First-principles data

Crystal; Symmetry; Case; Method; Remark; Result
Ti₄MoC₄; I4/m; -; PBEsol+DMFT at 600 K with a fixed double counting, paramagnetic; -; "paramagnet's gap by DMFT 0.0 eV; mass enhancement by DMFT 1.13; electronic heat capacity coefficient γ by DMFT, per formula unit 10.5 mJ/(mol K²); largest instantaneous local moment along one axis by DMFT 1.75 μB; paramagnet's largest lasting local moment along one axis by DMFT 0.16 μB"
MnRuAs; P-62m; -; PBEsol+DMFT at 600 K with a fixed double counting, paramagnetic; -; "paramagnet's gap by DMFT 0.0 eV; largest instantaneous local moment along one axis by DMFT 3.73 μB; paramagnet's largest lasting local moment along one axis by DMFT 3.58 μB"
HoMnSn₂; P2₁/m; double counting: fixed, bands: pbesol, kelvin: 600; PBEsol+DMFT at 600 K with a fixed double counting, paramagnetic; "4f levels left out; 4f moments left out"; "paramagnet's gap by DMFT 0.0 eV; paramagnet's largest lasting local moment along one axis by DMFT 3.16 μB; largest instantaneous local moment along one axis by DMFT 3.38 μB"
V4C3; Cmmm; -; PBEsol+DMFT at 600 K with a fixed double counting, paramagnetic; -; "paramagnet's gap by DMFT 0.0 eV; mass enhancement by DMFT 1.22; electronic heat capacity coefficient γ by DMFT, per formula unit 13.6 mJ/(mol K²); largest instantaneous local moment along one axis by DMFT 1.79 μB; paramagnet's largest lasting local moment along one axis by DMFT 0.15 μB"
Ti3GeC; Cmcm; -; PBEsol+DMFT at 600 K with a fixed double counting, paramagnetic; -; "paramagnet's gap by DMFT 0.0 eV; mass enhancement by DMFT 1.17; electronic heat capacity coefficient γ by DMFT, per formula unit 9.1 mJ/(mol K²); largest instantaneous local moment along one axis by DMFT 1.60 μB; paramagnet's largest lasting local moment along one axis by DMFT 0.10 μB"
Ni₈PdS₈; Fm3̄m; -; PBEsol+DMFT at 600 K with a fixed double counting, paramagnetic; -; "paramagnet's gap by DMFT 0.0 eV; mass enhancement by DMFT 1.30; electronic heat capacity coefficient γ by DMFT, per formula unit 51.6 mJ/(mol K²); largest instantaneous local moment along one axis by DMFT 1.08 μB; paramagnet's largest lasting local moment along one axis by DMFT 0.10 μB"
FeN (iron mononitride); F4̄3m; double counting: fixed, bands: pbesol, kelvin: 600; PBEsol+DMFT at 600 K with a fixed double counting, paramagnetic; -; "paramagnet's gap by DMFT 0.0 eV; paramagnet's largest lasting local moment along one axis by DMFT 0.89 μB; largest instantaneous local moment along one axis by DMFT 2.134 μB"
FeCo₂Al₈; Immm; -; PBEsol+DMFT at 600 K with a fixed double counting, paramagnetic; -; "paramagnet's gap by DMFT 0.0 eV; mass enhancement by DMFT 1.71; electronic heat capacity coefficient γ by DMFT, per formula unit 17.2 mJ/(mol K²); largest instantaneous local moment along one axis by DMFT 1.75 μB; paramagnet's largest lasting local moment along one axis by DMFT 0.68 μB"